| crystal | space group | system | functional | lattice thermal conductivity in its best direction at 300 K by the Boltzmann equation in r2SCAN [W/(m K)] | mean lattice thermal conductivity with one isotope of each element at 300 K by the Boltzmann equation in r2SCAN [W/(m K)] | share of the heat-carrying phonons' scattering that is by four-phonon collisions at 300 K by the Boltzmann equation in r2SCAN [%] | free path beyond which half of the heat is carried at 300 K by the Boltzmann equation in r2SCAN [nm] |
|---|---|---|---|---|---|---|---|
| CsTmS2 | P63/mmc | temperature: 300 | r²SCAN | 4.59 | 3.91 | 11 | 26.0 |